| crystal | case | functional | remark | result |
|---|---|---|---|---|
| gas-phase protolysis of the aluminum complex Al(CH3CH(CH3)O)(CH3)2 by CH3CH2OH to give Al(CH3CH2O)(CH3)2 + CH3CH(CH3)OH | - | PBE0-D3(BJ)//ωB97X-D3(BJ) | the same calculation in ωB97M-V missed its lab check on activation energies; the saddle lies below the separated products | enthalpy barrier at 298 K with respect to the free reactants on the singlet potential energy surface -72.0 kJ/mol |
| the gas-phase oxidative addition CuCp + SiH2Cl2 → Cu(SiH2Cl)CpCl | - | PW6B95-D3(BJ)//ωB97X-D3(BJ) | the same calculation in ωB97M-V missed its lab check on activation energies | enthalpy barrier at 298 K with respect to the free reactants on the singlet potential energy surface -46.0 kJ/mol |
| gas-phase reaction HfCpCl3 + Si(OH)(OSiH3)3 → Hf(OH)Cl3 + Si(OSiH3)3(cyclo[CHCHCHCHCH]) | second reactant: a molecular model of a lone silanol; surface modeled: silica | r2SCAN-D4//ωB97X-D3(BJ) | not checked against measurements; the saddle lies below the separated products; another of the model's groups binds in the highest saddle, which may lie too low | enthalpy barrier at 298 K with respect to the free reactants on the singlet potential energy surface 102.8 kJ/mol |
| gas-phase protolysis YCp3 + CH3OH → Y(CH3O)Cp2 + CpH | - | PW6B95-D3(BJ)//ωB97X-D3(BJ) | the same calculation in ωB97M-V missed its lab check on activation energies; the saddle lies below the separated products | enthalpy barrier at 298 K with respect to the free reactants on the singlet potential energy surface 12.3 kJ/mol |
| bimolecular gas-phase insertion step SiHCl + RhH(CO)4 → Rh(SiH2Cl)(CO)4 | - | CCSD(T)//ωB97X-D3(BJ) | the same calculation in ωB97M-V missed its lab check on activation energies; its basis overbinds saddles with such heavy atoms, so the barrier is probably too low | enthalpy barrier at 298 K with respect to the free reactants on the singlet potential energy surface -18.1 kJ/mol |
| gas-phase protolysis Ni(EtCp)2 + CH3OH → Ni(CH3O)(EtCp) + EtCpH | EtCpH: 1-ethylcyclopentadiene | PBE0-D3(BJ)//ωB97X-D3(BJ) | the same calculation in ωB97M-V missed its lab check on activation energies; the saddle lies below the separated products | H(TS) − H(separated reactants) at 298 K on the triplet (S = 1) surface 75.0 kJ/mol |
| the gas-phase reaction Ru(C2H5)Cp(CO)2 + Si(CH3)(OSiH3)3 → Ru(CH3)Cp(CO)2 + Si(OSiH3)3(CH2CH3) | second reactant: a molecular model of a methyl; surface modeled: a low-k organosilicate | r2SCAN-D4//ωB97X-D3(BJ) | not checked against measurements; part of the path wasn't followed, so the barrier may be higher | enthalpy barrier at 298 K with respect to the free reactants on the singlet potential energy surface 270.6 kJ/mol |
| gas-phase reaction AlH(CH3)F + HF → AlHF2 + CH4 | - | PBE0-D3(BJ)//ωB97X-D3(BJ) | the same calculation in ωB97M-V missed its lab check on activation energies | enthalpy barrier at 298 K with respect to the free reactants on the singlet potential energy surface -29.5 kJ/mol |
| gas-phase reaction TaFI4 + HF → TaF2I3 + HI | - | PBE0-D3(BJ)//ωB97X-D3(BJ) | the same calculation in ωB97M-V missed its lab check on activation energies | enthalpy barrier at 298 K with respect to the free reactants on the singlet potential energy surface 1.7 kJ/mol |
| gas-phase silylation ScCp2Cl + Si2H6 → Sc(SiH3)Cp2 + SiH3Cl | - | PBE0-D3(BJ)//ωB97X-D3(BJ) | not checked against measurements; the saddle lies below the separated products | enthalpy barrier at 298 K with respect to the free reactants on the singlet potential energy surface 88.8 kJ/mol |
| gas-phase reaction WCl5I + HI → WCl4I2 + HCl | - | PBE0-D3(BJ)//ωB97X-D3(BJ) | the same calculation in ωB97M-V missed its lab check on activation energies | enthalpy barrier at 298 K with respect to the free reactants on the singlet potential energy surface 105.6 kJ/mol |
| gas-phase PH3 activation by Ru(C6H6) through oxidative addition to yield RuH(C6H6)(PH2) | - | PBE0-D3(BJ)//ωB97X-D3(BJ) (ωB97X-V for some structures) | the same calculation in ωB97M-V missed its lab check on activation energies | enthalpy barrier at 298 K with respect to the free reactants on the singlet potential energy surface -116.6 kJ/mol |
| gas-phase oxidative addition of N2H4 to Rh(Me-amd)(CO)2, giving Rh(Me-amd)(NH2)2(CO)2 | Me-amd: N,N'-dimethylacetamidinate | r2SCAN-D4//ωB97X-D3(BJ) | the same calculation in ωB97M-V missed its lab check on activation energies; spin-contaminated | enthalpy barrier at 298 K with respect to the free reactants on the singlet potential energy surface 155.5 kJ/mol |
| the gas-phase protolysis Ti(CH3)Cl3 + HI → Ti(CH3)Cl2I + HCl | - | PBE0-D3(BJ)//ωB97X-D3(BJ) | the same calculation in ωB97M-V missed its lab check on activation energies | enthalpy barrier at 298 K with respect to the free reactants on the singlet potential energy surface 42.8 kJ/mol |
| the gas-phase silylation Nb(N(CH3)2)5 + Si2H6 → Nb(N(CH3)2)4(SiH3) + SiH3N(CH3)2 | - | ωB97M-V//ωB97X-D3(BJ) | not checked against measurements | enthalpy barrier at 298 K with respect to the free reactants on the singlet potential energy surface 102.4 kJ/mol |
| gas-phase reaction Hf(N(CH3)2)4 + CH3OH → Hf(N(CH3)2)3(CH3O) + HN(CH3)2 | - | r2SCAN-D4//ωB97X-D3(BJ) | the same calculation in ωB97M-V missed its lab check on activation energies | enthalpy barrier at 298 K with respect to the free reactants on the singlet potential energy surface -46.8 kJ/mol |
| gas-phase formation of NbH3F2 and AlH2F from NbH2F3 and AlH3 via ligand exchange | - | CCSD(T)//ωB97X-D3(BJ) | not checked against measurements; the saddle lies below the separated products; its basis overbinds saddles with such heavy atoms, so the barrier is probably too low | enthalpy barrier at 298 K with respect to the free reactants on the singlet potential energy surface -108.9 kJ/mol |
| gas-phase protolysis Ti(N(CH3)2)2Cl2 + CH3OH → Ti(N(CH3)2)2(CH3O)Cl + HCl | - | ωB97M-V//ωB97X-D3(BJ) | this method missed its lab check on activation energies; the saddle lies below the separated products | enthalpy barrier at 298 K with respect to the free reactants on the singlet potential energy surface 14.1 kJ/mol |
| the gas-phase protolysis TiBr4 + CH3CH2OH → Ti(CH3CH2O)Br3 + HBr | - | ωB97M-V//ωB97X-D3(BJ) | this method missed its lab check on activation energies | enthalpy barrier at 298 K with respect to the free reactants on the singlet potential energy surface 14.6 kJ/mol |
| vapor-phase H2S addition to MoO2Br2 producing MoO(OH)(SH)Br2 | - | PBE0-D3(BJ)//ωB97X-D3(BJ) | not checked against measurements | enthalpy barrier at 298 K with respect to the free reactants on the singlet potential energy surface 70.0 kJ/mol |
| gas-phase Si2H6 activation by Pt(CH3)2(CO)2 through oxidative addition to yield Pt(SiH3)2(CH3)2(CO)2 | - | CCSD(T)//ωB97X-D3(BJ) | the same calculation in ωB97M-V missed its lab check on activation energies; its basis overbinds saddles with such heavy atoms, so the barrier is probably too low | enthalpy barrier at 298 K with respect to the free reactants on the singlet potential energy surface 86.5 kJ/mol |
| gas-phase formation of WH3(O)Cl and SiH3Cl from WH2(O)Cl2 and SiH4 via ligand exchange | - | CCSD(T)//ωB97X-D3(BJ) (ωB97X-V for some structures) | not checked against measurements; its basis overbinds saddles with such heavy atoms, so the barrier is probably too low | enthalpy barrier at 298 K with respect to the free reactants on the singlet potential energy surface 72.9 kJ/mol |
| gas-phase reaction MoO2BrF + HF → MoO2F2 + HBr | - | PBE0-D3(BJ)//ωB97X-D3(BJ) | the same calculation in ωB97M-V missed its lab check on activation energies | enthalpy barrier at 298 K with respect to the free reactants on the singlet potential energy surface 41.7 kJ/mol |
| gas-phase reaction WOCl4 + PH3 → WO(PH2)Cl3 + HCl | - | PW6B95-D3(BJ)//ωB97X-D3(BJ) | the same calculation in ωB97M-V missed its lab check on activation energies | enthalpy barrier at 298 K with respect to the free reactants on the singlet potential energy surface 65.8 kJ/mol |